Simulation summary

pristine Mo(110), MoO2Br2 adsorbed on a full inhibitor layer of aniline (bound by aniline → C6H6N* + ½ H2; 2.6 per nm²), less one molecule per cell,, lateral cell area: 1.54 nm² | r²SCAN+rVV10 | closest O···Mo contact, O of the molecule to Mo of the surface: 2.07 Å | d_min(Mo_mol–Mo_surf): 2.49 Å | height of the precursor's Mo relative to the undisturbed layer's topmost non-H atom: -0.4 Å | Bader charge of the adsorbate: -2.49 e